Simulation summary

crystal  space group  functional  remark  net magnetic moment μ [μ_B/atom]
BCo3O5  Pbam, no. 55  r²SCAN+U  -  0.33
BMnPd4  Cmmm, no. 65  r2SCAN meta-GGA  -  0.00
Ca3O4Sn3  R-3m, no. 166  r2SCAN meta-GGA  -  0.00
Mg3Rh2Sb4  P1  r²SCAN+rVV10  -  0.00
Ni3Rh5  P-6m2  r2SCAN meta-GGA  -  0.84
LaNi2Te5Y  C2, no. 5  r²SCAN+rVV10  -  0.00
Co2Pd13Ti5  C2/m, no. 12  r2SCAN meta-GGA  -  0.06
CoIr2S4  Fd-3m  r2SCAN meta-GGA  -  0.00
ramsdellite MnO2  Pnma  r²SCAN+U  -  0.00
GeV2S7  P1  r²SCAN+rVV10  the magnetic order is undecided  0.18
TiAgAu2P5  C2/m  r²SCAN+rVV10  -  0.00
Fe5GeZr  P4/nmm, no. 129  r2SCAN meta-GGA  -  1.86
Ga3O2N  Pnma  r2SCAN meta-GGA  -  0.00
Sb3S4  P21/c  r²SCAN+rVV10  -  0.00
Li5N  P42/mnm, no. 136  r2SCAN meta-GGA  the magnetic order is undecided  0.09
TiTaCr4  F-43m  r2SCAN meta-GGA  -  0.00
Ga2MoO6  P-1, no. 2  r²SCAN+U  -  0.00
CuNiV2  P21/m, no. 11  r2SCAN meta-GGA  -  0.03
CrAuAl2  P4/mmm  r2SCAN meta-GGA  -  0.00
Be2FeMo2  P4/mbm, no. 127  r2SCAN meta-GGA  -  0.00
Ga2Sn2Ti  P4/nmm, no. 129  r2SCAN meta-GGA  -  0.00
Ca2NbO6V  P21/c, no. 14  r²SCAN+U  -  0.00
alpha-AlNaO2  R-3m, no. 166  r²SCAN+U  -  0.00
FeIr3  I-43m, no. 217  r2SCAN meta-GGA  -  0.68
MnInAl2  P4/nmm  r2SCAN meta-GGA  the magnetic order is undecided  0.08
B2Co2ReW  Pmn21, no. 31  r2SCAN meta-GGA  -  0.00
B2PaPt3  Cmmm, no. 65  r2SCAN meta-GGA  the magnetic order is undecided  0.00
Li2NiS5Sc2  R-3m, no. 166  r2SCAN meta-GGA  the magnetic order is undecided  0.15
BaPbCr2O5  P4/nmm  r²SCAN+U  -  0.00
SiW2  I4/mcm, no. 140  r2SCAN meta-GGA  -  0.00
BaV2O2F8  I-42d  HSE06 hybrid DFT  -  0.00
O6PtSi2  P-1, no. 2  r2SCAN meta-GGA  -  0.00